DFT results

Compound  System  Theory  Remark  Result
the reaction Al(CH3CH(CH2)CH3)2* + TaBr5* → Al(CH3CH(CH2)CH3)2Br* + TaBr4* on Al-terminated Al3Ta(110)  -  RPBE//rev-vdW-DF2  a lower minimum lies just before the saddle  energy barrier measured from the isolated adsorbed reactants 0.19 eV
monoclinic gallium oxide  Ga vacancy (VGa), charge +2, spin 3/2, on the Ga site with 4 O at a mean 1.84 Å, about C1 symmetry, nucleus: O with 3 Ga at 1.87 to 2.01 Å, 4.83 Å from the atom with the most spin, mean of 2 alike  HSE06 hybrid DFT  a lower, rearranged state exists; the state is in doubt; the ground state is unsure  ¹⁷O HFC principal value Aii (lowest in magnitude) 10.8 MHz; oxygen-17 hyperfine interaction tensor eigenvalue with the middle absolute value 11.0 MHz; ¹⁷O A-tensor eigenvalue of largest magnitude -69.1 MHz; core spin-polarisation contribution to A_iso(¹⁷O) 23.0 MHz
adsorbate-free monoclinic HfO₂(001) surface  ordered monolayer of the amine C12H27N (R-NH2 → RNH2*, R = dodecyl), 2.53 molecules/nm², 2 per cell  BEEF-vdW on rev-vdW-DF2 geometries  not checked against measurements; includes a rearrangement of the surface  reaction energy per molecule relative to the uncoated surface and gas-phase molecules (negative = favorable) -2.03 eV
Mo (110), bare  reaction MoCl5 → MoCl4* + Cl* at a full inhibitor layer of butylamine (bound by BuNH2 → C4H10N* + ½ H2; 5.9 per nm²), less one molecule per cell,, 1.54 nm² of surface per supercell  optB88-vdW//r2SCAN+rVV10  not checked against measurements; other bonds change too  ΔE_rxn (separated reactants → adsorbed products) -4.78 eV